Simulation summary

When V6W3Zn (P4/mmm) is calculated with r²SCAN, the net spin moment is 0.00 μB per atom. When L21 AsCo2Mn is calculated with r²SCAN, the net spin moment is 1.50 μB per atom. When BiNb3SbTe5 (Fmm2) is calculated with r2SCAN+rVV10, the net spin moment is 0.00 μB per atom. When Al2WO6 (P42/mnm) is calculated with HSE, the net spin moment is 0.00 μB per atom. When cubic perovskite strontium metasilicate is calculated with r²SCAN, the net spin moment is 0.00 μB per atom. We ran r2SCANh on AuCu2TaTe4 (P-42m) and found that its net spin moment is 0.00 μB per atom. We ran HSEsol on As4Br2Cl4F7K3O (P1) and found that its net spin moment is 0.00 μB per atom. When AuInNb6 (Pmna) is calculated with r²SCAN, the net spin moment is 0.00 μB per atom. When ZnSiO3 (zinc metasilicate) (Pnma) is calculated with PBE0, the net spin moment is 0.00 μB per atom. We ran HSE on O11Ti4W (C2/m) and found that its net spin moment is 0.00 μB per atom. When Ba2C3 (I-43d) is calculated with r²SCAN, the net spin moment is 0.00 μB per atom. We ran HSE on Ge2N2O (Cmc2_1) and found that its net spin moment is 0.00 μB per atom. When Ga7BN8 (Cm) is calculated with r²SCAN, the net spin moment is 0.00 μB per atom. We ran r²SCAN on NiSi2Y (Cmcm) and found that its net spin moment is 0.00 μB per atom. When Al4Bi2O9 (Pbam) is calculated with r²SCAN, the net spin moment is 0.00 μB per atom. We ran r²SCAN on Ca6Li2O11Sc4 (R-3m) (remark: the magnetic order is undecided) and found that its net spin moment is 0.04 μB per atom. We ran revTPSS on Zr2Ru3SbAs (R3m) and found that its net spin moment is 0.00 μB per atom. We ran r2SCAN+U on Be19CrO20 (P4_2/mmc) and found that its net spin moment is 0.00 μB per atom. We ran r²SCAN on Co5CdIn10 (Pm) (remark: the magnetic order is undecided) and found that its net spin moment is 0.31 μB per atom. We ran r²SCAN on LiNO3Sc3 (Pm-3m) and found that its net spin moment is 0.00 μB per atom. We ran r²SCAN on Al4NiSi2Sr (R-3m) and found that its net spin moment is 0.00 μB per atom. When HfMn2Si2 (I4/mmm) is calculated with r²SCAN, the net spin moment is 0.88 μB per atom. When MgO4TiV (P4_122) is calculated with r2SCAN+U, the net spin moment is 0.00 μB per atom. We ran rev-vdW-DF2 on AuBiPb3S4Se (Cm) and found that its net spin moment is 0.00 μB per atom. We ran r²SCAN on DyGa2LuZn2 (P3m1) (remark: 4f moments left out) and found that its net spin moment is 0.00 μB per atom. We ran r2SCAN+rVV10 on Na2SeO4 (Fddd) and found that its net spin moment is 0.00 μB per atom. When AgPt2Sn3Th2Tm (P3m1) is calculated with r2SCAN+rVV10 (remark: 4f moments left out), the net spin moment is 0.00 μB per atom. When Li2SrTiS4 (I-42m) is calculated with r²SCAN, the net spin moment is 0.00 μB per atom. When Se4Y3 (Pm-3m) is calculated with r2SCAN+rVV10, the net spin moment is 0.00 μB per atom. When SrZrSe3 (Pnma) is calculated with r2SCAN+rVV10, the net spin moment is 0.00 μB per atom. We ran r²SCAN on CSY2 (R-3m) and found that its net spin moment is 0.00 μB per atom. We ran r²SCAN on Ag3Bi4La3 (I-43d) and found that its net spin moment is 0.00 μB per atom.